ZrNi4In (F-43m), Co incorporated on the Ni sublattice, 1 in 16 by HSE06 → near-Fermi-level density of states (DOS, window half-width ≈ 0.4 eV) 0.569 states/eV per atom
Sc4CSb2 (I4/mmm), neutral Sc vacancy (14-fold site), 35-atom cell by PBEsol → near-Fermi-level density of states (DOS, window half-width ≈ 0.4 eV) 0.656 states/eV per atom
TiV5 (C2/m), Hf incorporated on the Ti sublattice, 1 in 4 by r2SCAN → near-Fermi-level density of states (DOS, window half-width ≈ 0.4 eV) 1.501 states/eV per atom
ScPtIn2 (C2/m) by r2SCAN → near-Fermi-level density of states (DOS, window half-width ≈ 0.4 eV) 0.506 states/eV per atom
Ba2CuSn3 (Fmmm) by SOGGA → near-Fermi-level density of states (DOS, window half-width ≈ 0.4 eV) 0.425 states/eV per atom
NbMnAs (P-62m), neutral antisite Mn on the As sublattice (next to 3 Mn and 6 Nb), 27-atom cell by HISS (remark: not the ground state; doubtful: the cells may be in different spin or electronic states, so their differences needn't come from the stated change) → near-Fermi-level density of states (DOS, window half-width ≈ 0.4 eV) 0.385 states/eV per atom, spin polarisation in the vicinity of the Fermi level 14.04 %, total magnetic moment per cell 37.57 μ_B
Sr2ZnIn2 (C2/m), Ga incorporated on the Zn sublattice, 1 in 6 by r2SCAN → near-Fermi-level density of states (DOS, window half-width ≈ 0.4 eV) 0.590 states/eV per atom
MgScCu4 (F-43m), neutral antisite Sc on the Mg sublattice, 48-atom cell by r2SCAN → near-Fermi-level density of states (DOS, window half-width ≈ 0.4 eV) 0.519 states/eV per atom
LaHfP2 (R-3m), neutral La vacancy, 28-atom cell by MS-PBEl → near-Fermi-level density of states (DOS, window half-width ≈ 0.4 eV) 0.291 states/eV per atom
NiPtSi4 (P4/mmm) by SCAN → near-Fermi-level density of states (DOS, window half-width ≈ 0.4 eV) 0.247 states/eV per atom, mixing energy relative to NiSi2 and PtSi2 in the Fm-3m structure 29.60 meV per atom
Hf6NO (P-31c) by HISS → near-Fermi-level density of states (DOS, window half-width ≈ 0.4 eV) 0.341 states/eV per atom
Zn3GeSb4 (I-42m), neutral Sb-on-Zn antisite (site 1 of 2), 32-atom cell by HSE06 → near-Fermi-level density of states (DOS, window half-width ≈ 0.4 eV) 0.329 states/eV per atom
Ca3Pt4Ga4 (I-42m), neutral Ca vacancy (site 1 of 2), 33-atom cell by HSE06 → near-Fermi-level density of states (DOS, window half-width ≈ 0.4 eV) 0.328 states/eV per atom
Sc2Ir2O7 (Fd-3m) by vdW-DF3-opt1 → near-Fermi-level density of states (DOS, window half-width ≈ 0.4 eV) 0.508 states/eV per atom
Pt3Pd7 (P-1), Ag substituting for Pd (site 1 of 4), 1 in 21 by optB88-vdW → near-Fermi-level density of states (DOS, window half-width ≈ 0.4 eV) 1.581 states/eV per atom
Hf5Fe2Au (I4/mcm) by r²SCAN-L → near-Fermi-level density of states (DOS, window half-width ≈ 0.4 eV) 0.859 states/eV per atom
ScNi2Pt2Au (Imm2) by r2SCAN → near-Fermi-level density of states (DOS, window half-width ≈ 0.4 eV) 0.765 states/eV per atom, Hill shear modulus 78.88 GPa, polycrystalline Young's modulus (Hill) 208.2 GPa, Poisson's ratio (Hill) 0.320, v_L (polycrystal) 4.629 km/s, S-wave velocity of the polycrystalline material 2.384 km/s
Pt2BiSe3 (R-3m) by r2SCAN → near-Fermi-level density of states (DOS, window half-width ≈ 0.4 eV) 0.428 states/eV per atom
Ni12AlAs3 (P4/mmm), Co incorporated on the Ni sublattice (site 3 of 5), 4.17% Co by HSE06 → near-Fermi-level density of states (DOS, window half-width ≈ 0.4 eV) 0.419 states/eV per atom
RbCu4Se3 (P4/mmm) by LDA → near-Fermi-level density of states (DOS, window half-width ≈ 0.4 eV) 0.487 states/eV per atom
CrSn4Se8 (R-3m) by PBEsol → near-Fermi-level density of states (DOS, window half-width ≈ 0.4 eV) 0.278 states/eV per atom, spin polarisation in the vicinity of the Fermi level 5.74 %, highest spin moment of any atom 2.716 μ_B
MnZnFe4O8 (F-43m) by LDA → near-Fermi-level density of states (DOS, window half-width ≈ 0.4 eV) 0.953 states/eV per atom, spin polarisation in the vicinity of the Fermi level -63.96 %, highest spin moment of any atom 3.954 μ_B
ScNi5Ga7 (Imm2) by HSE06 (remark: doubtful: the average over energy may be far from the value at the Fermi level itself, and can even change the other way) → near-Fermi-level density of states (DOS, window half-width ≈ 0.4 eV) 0.332 states/eV per atom
Mn3Ir (Pm-3m), neutral Mn vacancy, 32-atom cell by PBEsol (remark: doubtful) → near-Fermi-level density of states (DOS, window half-width ≈ 0.4 eV) 1.038 states/eV per atom, spin polarisation in the vicinity of the Fermi level 3.49 %, total magnetic moment per cell 11.5 μ_B, highest spin moment of any atom 2.134 μ_B